DFT results

rigid-ion Morse (force field) run on SnTiSr2O6 (space group P4/mmm, no. 123), under uniaxial strain of +1% in the [100] direction finished: energy relative to the unstrained structure = 0.978 meV/atom, longitudinal stress in uniaxial tension (+) or compression (−) = 2.429 GPa
PET-OMAD-S (machine-learned potential) run on Li4AgCl5 (space group R-3m), +1% uniaxial strain along [11-20] finished: energy relative to the unstrained structure = 0.233 meV/atom, longitudinal stress in uniaxial tension (+) or compression (−) = 0.431 GPa
MACE-MPA-0 (machine-learned potential) run on V2STe2 (space group P3m1), -1.2% biaxial strain in the (0001) plane finished: energy relative to the unstrained structure = 2.406 meV/atom, average in-plane stress (σxx + σyy)/2 (tensile > 0) = -1.342 GPa
MEAM (force field) run on CrFe4 (space group C2/m), +2.4% uniaxial strain along [001] finished: energy relative to the unstrained structure = 5.560 meV/atom, longitudinal stress in uniaxial tension (+) or compression (−) = 6.129 GPa
PET-OMAD-S+D3(BJ) (machine-learned potential) run on Ti2SrBaO6 (space group Amm2, no. 38), under uniaxial strain of -3% in the [001] direction finished: energy relative to the unstrained structure = 9.225 meV/atom, longitudinal stress in uniaxial tension (+) or compression (−) = -8.879 GPa
DFT-PBE run on WO3 (space group P-421m, no. 113), biaxially strained by +1.2% in the (001) plane finished: energy relative to the unstrained structure = 1.759 meV/atom, average in-plane stress (σxx + σyy)/2 (tensile > 0) = 1.548 GPa
DFT-PBEsol run on AlScYN3 (space group Imm2, no. 44), biaxially strained by -3% in the (010) plane finished: energy relative to the unstrained structure = 31.44 meV/atom, average in-plane stress (σxx + σyy)/2 (tensile > 0) = -15.63 GPa
PBE+D3(BJ) run on Sn5MgO6 (space group P4mm, no. 99), biaxially strained by -1.5% in the (001) plane finished: energy relative to the unstrained structure = 4.490 meV/atom, average in-plane stress (σxx + σyy)/2 (tensile > 0) = -2.667 GPa